First-principles data

At the r²SCAN level, monoclinic Cu5Ga2S7 (space group C2, No. 5) shows a partial DOS of Cu 3d states at E_F per eV and Cu atom of 0.71, a partial DOS of Ga 4s states at E_F per eV and Ga atom of 0.011, a partial DOS of Ga 4p states at E_F per eV and Ga atom of 0.047 and a partial DOS of S 3p states at E_F per eV and S atom of 0.61.
According to r²SCAN, SrY4Au5 (space group P4/mmm) has a partial DOS of Sr 4d states at E_F per eV and Sr atom of 0.56, a partial DOS of Y 4d states at E_F per eV and Y atom of 0.68 and a partial DOS of Au 5d states at E_F per eV and Au atom of 0.073.
At the r²SCAN level, tetragonal TiRu3Al2 (space group P4/mmm, No. 123) shows a partial DOS of Ti 3d states at E_F per eV and Ti atom of 0.29, a partial DOS of Ru 4d states at E_F per eV and Ru atom of 0.99 and a partial DOS of Al 3p states at E_F per eV and Al atom of 0.23.
According to r²SCAN, MoCo2Pt (space group I-4m2) has a partial DOS of Mo 4d states at E_F per eV and Mo atom of 0.77, a partial DOS of Co 3d states at E_F per eV and Co atom of 0.44 and a partial DOS of Pt 5d states at E_F per eV and Pt atom of 0.23.
At the r²SCAN level, tetragonal Ca2Sc2Ge2O (space group I4/mmm, No. 139) shows a partial DOS of Ca 3d states at E_F per eV and Ca atom of 0.024, a partial DOS of Sc 3d states at E_F per eV and Sc atom of 0.13, a partial DOS of Ge 4s states at E_F per eV and Ge atom of 0.005, a partial DOS of Ge 4p states at E_F per eV and Ge atom of 0.15 and a partial DOS of O 2p states at E_F per eV and O atom of 0.018.
According to r²SCAN+rVV10, La6AuTe2 (space group P-62m) has a partial DOS of La 5d states at E_F per eV and La atom of 0.94, a partial DOS of La 4f states at E_F per eV and La atom of 0.10, a partial DOS of Au 5d states at E_F per eV and Au atom of 0.080, a partial DOS of Te 5s states at E_F per eV and Te atom of 0.013 and a partial DOS of Te 5p states at E_F per eV and Te atom of 0.068.
According to r²SCAN+rVV10, monoclinic La2Mg2Sb3 (space group C2/m, No. 12) has a partial DOS of La 5d states at E_F per eV and La atom of 1.47, a partial DOS of La 4f states at E_F per eV and La atom of 0.094, a partial DOS of Sb 5s states at E_F per eV and Sb atom of 0.012 and a partial DOS of Sb 5p states at E_F per eV and Sb atom of 0.12.
At the r²SCAN+rVV10 level, Y2GaBi (space group Cmcm) shows a partial DOS of Y 4d states at E_F per eV and Y atom of 0.53, a partial DOS of Ga 4s states at E_F per eV and Ga atom of 0.004, a partial DOS of Ga 4p states at E_F per eV and Ga atom of 0.17, a partial DOS of Bi 6s states at E_F per eV and Bi atom of 0.001 and a partial DOS of Bi 6p states at E_F per eV and Bi atom of 0.091.